formula & symmetry & case & theory & remark & result \\
\hline
AlZn8Pt6 & R-3, No. 148 & neutral hydrogen at an interstitial site, 30-atom cell & DFT (r2SCAN) & - & largest shift of a host atom 0.234 Å \\
Zr4RuRh3 & Amm2 & - & hybrid DFT (HSE06) & - & volume 17.7 Å³/atom \\
rutile titanium(IV) oxide & - & nickel-for-titanium substitution, 1 in 16 & hybrid DFT (HSE06) & doubtful: it includes the strain energy of another functional's geometry & substitution energy 8.46 eV \\
Al5Zn2Ba & Immm, No. 71 & (010) face, 11.0 Å film & DFT (r2SCAN) & doubtful & density of states within about 0.2 eV of the Fermi level 0.349 states/eV per atom \\
AlGa4InAs5N & P3, No. 143 & - & DFT (r2SCAN) & - & formation energy -0.41 eV/atom \\
KInF3 & R-3 & - & SevenNet-l3i5 (machine-learned potential) & - & elastic constant C44 11.05 GPa; Poisson's ratio (Hill average) 0.340; longitudinal speed of sound in a polycrystal 3.490 km/s; transverse speed of sound in a polycrystal 1.719 km/s; elastic Debye temperature 213.6 K \\
Ga2PSb & P1 & neutral Sb vacancy (site 2 of 3), 24-atom cell, from the pure elements & r2SCAN+D4+SOC & doubtful: it includes the strain energy of another functional's geometry & formation energy 2.81 eV \\
Ti4BaO6 & P4/mmm, No. 123 & neutral titanium vacancy (5-fold site), 33-atom cell & DFT (PBEsol) & - & density of states within about 0.4 eV of the Fermi level 0.374 states/eV per atom \\
MoVSi & - & (10-10)-cut slab, about 12 Å thick (on the ordered crystal's own axes), with Nb for the outermost V & hybrid DFT (HSE06) & - & calculated band gap 0.00 eV \\
HgAuKS2 & P-1, No. 2 & neutral argon at an interstitial site, 30-atom cell, from the pure elements & DFT (PBEsol) & - & formation energy 1.36 eV \\
rhombohedral NdOF & R-3m & (0001) surface, 13.0 Å film & hybrid DFT (HSE06) & doubtful & calculated band gap 5.12 eV \\
VAgSrO4 & P2_1/m, No. 11 & lead-for-silver substitution, 1 in 4 & DFT (PBEsol) & - & substitution energy -0.58 eV \\